Relaxed structures from a DFT study of Zn on Al's site next to interstitial Cu in Al2O3 (R-3c)

They can include metastable forms and reference structures, such as a clean host or a free molecule. Learned potentials proposed many of the starting structures, and made any amorphous part.

A periodic cell (Al75CuO114Zn, charge +1, net moment 1 μB), relaxed in r2SCAN:
191
Lattice="4.7594 10.9914 -4.332 7.1392 -9.6175 -4.332 -11.8986 -1.3739 -4.332" pbc="T T T"
O -0.733 -1.49 -11.915
O 1.659 0.09 -11.861
O -0.925 1.374 -11.903
Al -0.02 -0.012 -11.054
Al -0.003 -2.756 -10.582
Al -2.382 1.379 -10.582
Al 2.379 1.376 -10.452
O 3.104 -2.866 -9.761
O -4.026 -1.265 -9.754
O 0.721 -1.271 -9.752
O 5.491 -1.268 -9.759
O -1.463 -0.004 -9.75
O 5.496 1.258 -9.753
O -1.656 2.871 -9.752
O -1.645 -5.375 -9.741
O -3.834 -4.126 -9.749
O 0.921 -4.128 -9.744
O -1.652 -2.86 -9.748
O 3.31 -0.011 -9.736
O -4.025 1.265 -9.748
O 0.714 1.259 -9.732
O 3.113 2.874 -9.732
O -3.838 4.129 -9.742
O 0.918 4.135 -9.746
O -1.657 5.394 -9.742
Al -4.767 -5.482 -8.895
Al 0.003 -5.491 -8.898
Al -2.38 -1.377 -8.907
Al 2.375 -1.392 -8.917
Al 7.139 -1.381 -8.91
Al -4.75 2.75 -8.907
Al -0.013 2.761 -8.911
Al 4.777 2.752 -8.916
Al -2.378 6.876 -8.903
Al -4.79 -8.221 -8.388
Al -2.377 -4.121 -8.421
Al 2.379 -4.128 -8.421
Al -4.745 -0.002 -8.434
Al -0.015 0 -8.416
Al 4.767 -0.015 -8.421
Al 9.513 -0.002 -8.422
Al -2.38 4.132 -8.419
Al 2.388 4.135 -8.416
Al -4.791 8.209 -8.394
O -0.733 -6.764 -7.582
O -5.502 -6.747 -7.568
O -3.304 -5.492 -7.581
O 1.458 -5.502 -7.583
O -5.491 -4.232 -7.58
O -0.728 -4.237 -7.581
O 4.026 -4.237 -7.581
O -3.098 -2.64 -7.583
O 1.646 -2.648 -7.585
O 6.417 -2.642 -7.586
O -5.645 -1.394 -7.592
O -0.922 -1.374 -7.578
O 3.847 -1.413 -7.622
O 8.597 -1.375 -7.585
O -3.106 -0.114 -7.583
O 1.653 -0.128 -7.627
O 6.411 -0.118 -7.583
O -5.45 1.493 -7.584
O -0.76 1.497 -7.613
O 4.044 1.495 -7.629
O 8.789 1.485 -7.582
O 6.228 2.748 -7.587
O -3.295 2.76 -7.578
O 1.445 2.754 -7.624
O -5.49 4.007 -7.575
O -0.732 4.022 -7.579
O 4.057 4.035 -7.615
O 8.79 4.014 -7.579
O -7.87 5.6 -7.58
O -3.115 5.618 -7.584
O 1.651 5.607 -7.576
O -5.691 6.853 -7.572
O -0.929 6.875 -7.582
O -3.122 8.154 -7.602
O -0.916 -9.597 -7.53
O -3.141 -8.349 -7.514
Al 2.381 1.373 -6.848
Al -7.148 -6.863 -6.733
Al 2.383 -6.87 -6.736
Al -2.382 -6.847 -6.72
Al -4.735 -2.762 -6.745
Al -0.004 -2.751 -6.741
Al 4.767 -2.753 -6.749
Al 9.519 -2.732 -6.742
Al -7.061 1.417 -6.749
Al -2.383 1.373 -6.745
Al 7.143 1.369 -6.745
Al -4.761 5.489 -6.734
Al 0 5.502 -6.74
Al 4.761 5.503 -6.747
Al -2.367 9.612 -6.729
Al 2.383 -9.616 -6.252
Al 0.004 -5.494 -6.253
Al 4.737 -5.481 -6.252
Al -7.054 -1.37 -6.282
Al -2.381 -1.372 -6.258
Al 2.385 -1.405 -6.29
Al 7.145 -1.379 -6.261
Al -4.734 2.758 -6.254
Al -0.021 2.753 -6.281
Al 4.784 2.766 -6.288
Al -2.381 6.862 -6.256
Al 2.381 6.871 -6.259
Al 7.135 6.853 -6.255
Al -4.767 -5.492 -6.249
Al -9.544 2.812 -6.239
O 3.212 0.045 -5.577
O 0.834 1.323 -5.557
O 3.118 2.741 -5.561
O 3.11 -8.131 -5.412
O 0.929 -6.869 -5.425
O 5.669 -6.867 -5.406
O -1.652 -5.599 -5.42
O 3.105 -5.606 -5.411
O 7.851 -5.609 -5.383
O -8.794 -3.987 -5.417
O -4.032 -4.009 -5.415
O 0.727 -4.012 -5.416
O 5.486 -4.014 -5.412
O 3.303 -2.758 -5.417
O -6.216 -2.746 -5.417
O -1.459 -2.747 -5.417
O -4.03 -1.487 -5.415
O 0.737 -1.487 -5.415
O 5.503 -1.501 -5.419
O -8.784 -1.395 -5.437
O -6.402 0.126 -5.396
O -1.666 0.11 -5.412
O -8.638 1.389 -5.365
O -3.837 1.377 -5.413
O 5.691 1.381 -5.427
O -6.411 2.636 -5.418
O -1.656 2.639 -5.412
O -4.028 4.235 -5.412
O 0.732 4.215 -5.4
O 5.498 4.239 -5.414
O -1.456 5.493 -5.416
O 3.311 5.512 -5.414
O 0.731 6.751 -5.417
O 5.492 6.761 -5.413
O 3.104 8.355 -5.415
O 0.917 9.611 -5.418
Al 4.746 -8.248 -4.562
Al -2.381 -4.118 -4.575
Al 2.375 -4.125 -4.575
Al -4.745 0 -4.567
Al -0.013 0.002 -4.598
Al 4.78 -0.01 -4.613
Al -2.38 4.122 -4.572
Al 2.403 4.132 -4.605
Al 4.744 8.23 -4.566
Zn 2.407 1.346 -4.401
Al -9.538 0.018 -4.289
Al 2.383 -6.867 -4.09
Al -4.761 -2.746 -4.092
Al -0.011 -2.75 -4.098
Al 4.757 -2.747 -4.097
Al -7.11 1.378 -4.071
Al -2.38 1.376 -4.092
Al 0.003 5.494 -4.095
Al 4.766 5.494 -4.094
O -0.926 -4.118 -3.251
O -3.117 -2.865 -3.251
O 1.638 -2.883 -3.25
O -5.489 -1.261 -3.253
O 4.024 -1.245 -3.254
O 1.656 -5.387 -3.248
O 3.833 -4.112 -3.241
O -0.756 -1.275 -3.248
O 1.406 -0.096 -3.209
O -3.302 0.001 -3.247
O -5.478 1.265 -3.243
O -0.72 1.261 -3.238
O 4.173 1.284 -3.238
O -3.105 2.859 -3.243
O 1.605 2.887 -3.158
O -0.933 4.134 -3.244
O 3.829 4.106 -3.248
O 1.655 5.385 -3.248
Al -2.404 -1.386 -2.411
Al 2.379 -1.449 -2.42
Al -0.082 2.773 -2.382
Cu 2.377 1.381 -2.232
Al -0.052 -0.055 -1.915
O 0.928 -1.382 -1.055
O -1.669 -0.116 -1.076
O 0.707 1.448 -1.011

A periodic cell (Al75CuO114Zn), relaxed in r2SCAN:
191
Lattice="4.7594 10.9914 -4.332 7.1392 -9.6175 -4.332 -11.8986 -1.3739 -4.332" pbc="T T T"
O -0.737 -1.51 -11.91
O 1.663 0.106 -11.881
O -0.97 1.26 -11.948
Al 0 -0.056 -11.076
Cu -0.001 2.747 -11.029
Al -0.004 -2.766 -10.586
Al -2.416 1.34 -10.585
Al 2.426 1.36 -10.585
O 3.1 -2.853 -9.75
O -1.647 -5.383 -9.739
O -3.835 -4.104 -9.741
O 0.92 -4.124 -9.742
O -1.65 -2.86 -9.743
O -4.033 -1.263 -9.746
O 0.725 -1.269 -9.743
O 5.488 -1.262 -9.75
O -1.453 -0.003 -9.736
O 3.31 -0.008 -9.738
O -4.042 1.258 -9.738
O 0.763 1.258 -9.689
O 5.489 1.261 -9.746
O -1.672 2.831 -9.689
O 3.108 2.865 -9.736
O -3.842 4.128 -9.743
O 0.908 4.154 -9.689
O -1.656 5.381 -9.736
Al -4.76 -8.244 -8.863
Al -4.764 -5.458 -8.906
Al 0.002 -5.5 -8.905
Al -2.385 -1.38 -8.904
Al 2.38 -1.376 -8.9
Al 7.134 -1.366 -8.904
Al -4.762 2.748 -8.9
Al 4.766 2.746 -8.904
Al -2.383 6.876 -8.904
Al -0.001 2.748 -8.711
Al -2.376 -4.122 -8.419
Al 2.363 -4.113 -8.418
Al -4.76 0.003 -8.422
Al -0.002 -0.018 -8.406
Al 4.756 -0.001 -8.422
Al 9.511 -0.01 -8.426
Al -2.395 4.132 -8.406
Al 2.395 4.129 -8.406
Al -4.763 8.24 -8.419
O -0.89 -9.636 -7.578
O -2.987 -8.34 -7.616
O -0.705 -6.752 -7.578
O -5.564 -6.66 -7.616
O 1.458 -5.491 -7.575
O -5.489 -4.196 -7.578
O -0.728 -4.234 -7.576
O 3.982 -4.206 -7.576
O -3.107 -2.635 -7.579
O 1.638 -2.628 -7.582
O 6.405 -2.612 -7.582
O -5.675 -1.369 -7.582
O -0.925 -1.382 -7.581
O 3.831 -1.37 -7.579
O 8.594 -1.375 -7.578
O -3.111 -0.112 -7.588
O 1.648 -0.107 -7.567
O 6.402 -0.108 -7.582
O -5.483 1.488 -7.579
O 4.031 1.484 -7.588
O 8.757 1.466 -7.578
O -3.297 2.747 -7.567
O 6.215 2.749 -7.579
O -5.475 4.016 -7.582
O 4.038 4.012 -7.581
O -7.865 5.604 -7.576
O -3.115 5.613 -7.581
O 1.647 5.603 -7.567
O -5.683 6.868 -7.576
O -0.922 6.871 -7.588
O -3.109 8.13 -7.579
O -3.304 -5.482 -7.549
O -0.719 1.473 -7.535
O 1.463 2.762 -7.535
O -0.745 4.008 -7.535
O 8.779 4.002 -7.549
Al 2.381 -6.868 -6.737
Al -7.188 -6.843 -6.744
Al -2.333 -6.841 -6.744
Al 9.519 -2.751 -6.737
Al -4.758 -2.727 -6.739
Al -0.004 -2.749 -6.735
Al 4.751 -2.746 -6.742
Al -7.134 1.38 -6.742
Al -2.388 1.36 -6.725
Al 2.395 1.374 -6.725
Al 7.12 1.365 -6.739
Al -4.759 5.499 -6.735
Al -0.008 5.509 -6.725
Al 4.762 5.493 -6.735
Al -2.364 9.605 -6.739
Al 2.376 -9.622 -6.258
Al 0.016 -5.49 -6.254
Al 4.761 -5.491 -6.264
Al -4.772 -5.448 -6.253
Al -7.135 -1.374 -6.258
Al -2.383 -1.385 -6.26
Al 2.375 -1.374 -6.252
Al 7.136 -1.37 -6.258
Al -9.517 2.743 -6.264
Al -4.757 2.751 -6.252
Al 4.769 2.751 -6.26
Al -2.388 6.877 -6.26
Al 2.381 6.865 -6.252
Al 7.125 6.881 -6.254
Al -0.001 2.748 -6.166
O 3.091 -8.139 -5.409
O 0.921 -6.868 -5.411
O 5.585 -6.88 -5.402
O -1.644 -5.607 -5.411
O 3.104 -5.605 -5.407
O 7.906 -5.52 -5.402
O -8.792 -4.012 -5.411
O -4.029 -3.999 -5.406
O 0.731 -4.011 -5.41
O 5.477 -3.988 -5.416
O -1.46 -2.758 -5.418
O -6.217 -2.747 -5.415
O 3.293 -2.737 -5.408
O -8.776 -1.497 -5.409
O -4.032 -1.486 -5.418
O 0.724 -1.493 -5.418
O 5.486 -1.477 -5.416
O -6.402 0.109 -5.416
O -1.667 0.092 -5.44
O 3.114 0.11 -5.413
O -8.573 1.372 -5.416
O -3.842 1.37 -5.413
O 0.922 1.372 -5.379
O 5.682 1.373 -5.418
O -6.397 2.638 -5.408
O -1.653 2.636 -5.379
O 3.132 2.632 -5.44
O -4.035 4.24 -5.418
O 0.729 4.235 -5.379
O 5.498 4.236 -5.418
O -1.467 5.518 -5.44
O 3.31 5.495 -5.418
O 0.727 6.764 -5.413
O 5.486 6.761 -5.41
O 3.103 8.342 -5.408
O 0.915 9.611 -5.417
Al 4.728 -8.266 -4.574
Al -2.379 -4.12 -4.568
Al 2.381 -4.118 -4.573
Al -9.484 -0.016 -4.574
Al -4.765 -0.008 -4.572
Al -0.023 -0.033 -4.572
Al 4.768 0 -4.572
Al 2.419 4.119 -4.572
Al -2.398 4.157 -4.572
Al 4.754 8.243 -4.573
Al 2.377 -6.866 -4.087
Al 0 -2.767 -4.086
Al -4.758 -2.75 -4.09
Al 4.754 -2.737 -4.094
Al -7.128 1.372 -4.094
Al -2.414 1.359 -4.087
Al 2.409 1.352 -4.087
Al 0.004 5.532 -4.087
Al 4.775 5.505 -4.086
O -5.488 -1.271 -3.25
O -3.322 -0.017 -3.25
O 1.461 -0.011 -3.252
O -0.805 1.106 -3.286
O 4.054 1.254 -3.25
O -3.12 2.862 -3.252
O 1.824 2.872 -3.286
O -1.021 4.265 -3.286
O 1.658 5.393 -3.252
O 1.65 -5.382 -3.244
O -0.924 -4.137 -3.25
O 3.819 -4.103 -3.246
O -3.11 -2.866 -3.247
O 1.646 -2.861 -3.244
O -0.729 -1.318 -3.244
O 4.03 -1.26 -3.247
O -5.487 1.261 -3.246
O 3.885 4.149 -3.244
Zn -0.001 2.748 -2.817
Al -2.378 -1.382 -2.41
Al 2.377 -1.373 -2.405
Al -0.006 0 -1.932
O 0.921 -1.379 -1.075
O -1.665 -0.132 -1.084
O 0.785 1.408 -1.07
